Calculated properties

1. GaAs in F-43m, in uniaxial strain normal to (110), lateral lattice held: DFT (r2SCAN) length of the most stretched Ga–As bond at 0% tensile strain 2.455 Å, length of the most stretched Ga–As bond at 1.2% tensile strain 2.470 Å, length of the most stretched Ga–As bond at 3% tensile strain 2.493 Å, length of the most stretched Ga–As bond at 6% tensile strain 2.535 Å, length of the most stretched Ga–As bond at 9% tensile strain 2.579 Å, length of the most stretched Ga–As bond at 12% tensile strain 2.627 Å